First-principles data

hybrid DFT (HSE06) predicts that N_O defect near the interface between amorphous Al₂O₃ and the amorphous InGaZnO₄ beneath it (0.6 Å from interface 2 in a-InGaZnO₄, coordinated by 1 Al, 1 Ga and 1 In) (remark: one site in one model; a metastable level; the glass itself may hold the carrier; includes a wider rearrangement of the stack; not converged with the cell's size; an unsure charge correction; its depth differs with its charge; this method missed its lab check; includes rebonding) has a vertical level above valence band of amorphous InGaZnO4 (charge +4 to +5) of 0.21 eV, a relaxation energy after the vertical transition (charge +4 to +5) of 1.74 eV and a mass-weighted displacement ΔQ between the charge states (+5/+4) of 8.9 amu^½ Å.

ωB97M-V/SMD//B3LYP-D4 predicts that the aqueous cleavage of the Si-O bond of Si-OH at a corner of the cube Si8O12, whose other corners bear H (a cluster model of SiO2) by OH⁻ (with 3 extra explicit water molecules and 1 M etchant, via an associative route) (remark: this method missed its lab check) has a Gibbs energy barrier at 25 °C (largest rise from the reactants or any minimum reached first) of 65.3 kJ/mol, a log10 of the Eyring rate per bond in s⁻¹ (25 °C, 1 mol/L of etchant) of 1.4 and a log10 of the second-order Eyring rate constant per bond in L mol⁻¹ s⁻¹ (25 °C, dilute limit) of 4.7.